Calculated properties

Calculations on the point defect Si_Al in Al₂CaSe₄ (Cccm, orthorhombic) (1 in every 12 substituted) with DFT (LDA) (remark: doubtful: it includes the strain energy of another functional's geometry) yield a substitution energy E_sub of 2.56 eV.
With MACE-MPA-0 (machine-learned potential), we obtain for Ni6Ga2N (Fm-3m) a polycrystalline shear modulus in the Voigt-Reuss-Hill approximation of 47.98 GPa, a VRH Young's modulus of 131.3 GPa, a C11 of 196.0 GPa, a C12 of 150.3 GPa, a C44 of 78.52 GPa and a maximum zone-centre phonon frequency ω_max of the modelled cell of 567.8 cm-1.
Calculations on the neutral point defect Vac_O in CsGeIO₆ (P312, trigonal) (27-atom supercell, elemental reference states) with DFT (LDA) (remark: doubtful: it includes the strain energy of another functional's geometry) yield a defect formation energy of 1.26 eV.
With BEEF-vdW, we obtain for the neutral point defect Vac_O (site 2 of 2) in Ca₃O₆Ta (R3̄, rhombohedral) (periodic cell with 40 atoms) a density of electronic states g(E) within roughly 0.4 eV on either side of the Fermi level of 0.749 states/eV per atom.
Calculations on the (110) facet of half-Heusler MnNiSb (F4̄3m, cubic) (4.1 Å slab) with DFT (LDA) yield a density of electronic states g(E) within roughly 0.2 eV on either side of the Fermi level of 0.562 states/eV per atom, a spin polarisation in the vicinity of the Fermi level of 84.10 % and a maximum spin magnetic moment on a single atom of 3.828 Bohr magnetons.
Calculations on the (10-10) surface of MnCoGe (P63/mmc) (10.4 Å film) with DFT (LDA) yield a density of electronic states g(E) within roughly 0.2 eV on either side of the Fermi level of 0.939 states/eV per atom, a spin polarisation in the vicinity of the Fermi level of -15.12 % and a maximum spin magnetic moment on a single atom of 2.613 Bohr magnetons.
Calculations on AlB2-type uranium diboride with HISS yield a calculated bandgap energy of 0.00 eV. When it is measured, the band gap is 0 eV (a metal, no gap).
Calculations on the (110) facet of RhSn₄ (Ccce, orthorhombic) (11.1 Å slab) with DFT-HSE06 yield a density of electronic states g(E) within roughly 0.2 eV on either side of the Fermi level of 0.282 states/eV per atom.
With DFT-HSE06, we obtain for Ge substituting for P (site 2 of 5) in In5AlP5Sb (P3m1) (1 in 15) (remark: doubtful: it includes the strain energy of another functional's geometry) a substitution energy E_sub of 1.43 eV.
With DFT-HSE06, we obtain for the (101̄1) facet of hexalithium uranate (Li₆UO₆) (R3̄m, rhombohedral) (5.2 Å slab) a γ_surf of 0.48 J m-2.
With DFT-PBEsol, we obtain for N₄Ti₃V₂ (C2/m, monoclinic) a bulk modulus B0 of 255 GPa.
Calculations on a neutral As vacancy (next to 2 Al and 2 Ga) in Ga3AlPAs3 (Pc) (32-atom cell, from the pure elements) with LAK (remark: doubtful: it includes the strain energy of another functional's geometry) yield a defect formation energy of 2.57 eV.
Calculations on the (112̄0) facet of F₆GeLiRb (P312, trigonal) (10.4 Å slab) with DFT-PBEsol yield a γ_surf of 0.60 J m-2.
With DFT-PBEsol, we obtain for the point defect Pb_Tl in thallium monotelluride (TlTe) (C2/c, monoclinic) (1 in every 16 substituted) (remark: doubtful) a density of electronic states g(E) within roughly 0.4 eV on either side of the Fermi level of 0.213 states/eV per atom.
With HISS, we obtain for the neutral point defect Vac_Ir (next to 12 Ir) in Ir₃Rh (P4/mmm, tetragonal) (periodic cell with 32 atoms) a density of electronic states g(E) within roughly 0.4 eV on either side of the Fermi level of 0.704 states/eV per atom.
With SCAN, we obtain for rock-salt KBr (Fm-3m) a median optical transition energy of 9.880 eV.
Calculations on the point defect Ta_Hf (site 1 of 2) in Hf₂InTe₄ (P2/m, monoclinic) (1 in every 8 substituted) with DFT-r2SCAN yield a substitution energy E_sub of 1.99 eV.
With HLE16, we obtain for the (010) surface of CsCl2 (C2/m) (4.7 Å film) an electron affinity (EA) of 5.22 eV.
Calculations on the neutral point defect Teᵢ in As₂Te₅ (C2/m, monoclinic) (tellurium-rich, 35 atoms/cell) with r2SCAN+D3(BJ) (remark: doubtful: it includes the strain energy of another functional's geometry) yield a defect formation energy of 1.26 eV.
Calculations on CNbSnV (P6̄m2, hexagonal) with DFT-HSE06 yield a calculated bandgap energy of 0.00 eV.
Calculations on the (101̄0) facet of LISe (LiInSe₂) (R3̄m, rhombohedral) (11.2 Å slab) with DFT-PBEsol yield a work function of 5.30 eV.
Calculations on a nanosheet of Br₆Ca₂Hg (C2/m, monoclinic) (1-layer) with r2SCAN+D3(BJ)-ATM yield a cleaving energy of 0.15 J m-2.
Calculations on the point defect Hf_Sc in MoO₆Sc₃ (R3̄, rhombohedral) (1 in every 12 substituted) with DFT-r2SCAN yield a maximum spin magnetic moment on a single atom of 1.887 Bohr magnetons.
Calculations on Al substituting for Ge in La2NiGeO6 (C2/m) (1 in 4) with DFT-r2SCAN (remark: not the ground state) yield a lattice parameter along the a axis of 9.490 angstrom, a unit cell dimension b of 5.431 angstrom, a lattice constant c of 5.509 angstrom, an average distance from the dopant site to its 6 nearest neighbors of 1.913 angstrom and an atomic volume change ΔΩ/Ω0 of -1.304 %.
With TASK, we obtain for a substitutional vanadium impurity at the Pt site in cooperite (platinous sulfide) (1 in every 16 substituted) a maximum spin magnetic moment on a single atom of 2.663 Bohr magnetons.
With DFT-PBEsol, we obtain for Pb3CdSeTe3 (Pmmm) a calculated occupied-unoccupied gap of 0.000 eV.
Calculations on a (10-10) film of Mg6MnGa2 (about 14 Å thick (on the ordered crystal's own axes)) with DFT-HSE06 (remark: not the ground state) yield a magnetic moment of 0.46 μB/atom.
With BEEF-vdW, we obtain for the (100) facet of BaPZn (C2/m, monoclinic) (11.4 Å slab) an electron affinity (EA) of 3.15 eV.
Calculations on the neutral point defect Vac_Ti in AuNi₄Ti (F4̄3m, cubic) (periodic cell with 24 atoms) with r2SCAN-L yield a density of electronic states g(E) within roughly 0.4 eV on either side of the Fermi level of 1.054 states/eV per atom.
With DFT-r2SCAN, we obtain for GeSbV₆ (Pm3̄, cubic) a density of electronic states g(E) within roughly 0.4 eV on either side of the Fermi level of 1.069 states/eV per atom.
Calculations on the neutral point defect Vac_Gd (site 2 of 2) in Gd₂O₄Zn (C2/m, monoclinic) (periodic cell with 28 atoms) with DFT-PBEsol yield a calculated maximum gap around the Fermi energy of 2.664 eV and a calculated occupied-unoccupied gap of 0.000 eV.
With r2SCAN+SOC, we obtain for the point defect Zr_V in Cr₃IrV₄ (P4/mmm, tetragonal) (1 in every 16 substituted) (remark: doubtful: it includes the strain energy of another functional's geometry) a substitution energy E_sub of 1.35 eV.